Simulation summary

Ga2Ag4Na (110) (I4/mmm, tetragonal)
functional: r²SCAN
remark: perhaps lowered by a distortion
surface energy γ: 0.7 J m⁻²

AgSb3 (R-3m), (10-11) surface
functional: r2SCAN+rVV10
remark: perhaps lowered by a distortion
surface energy γ: 0.6 J m⁻²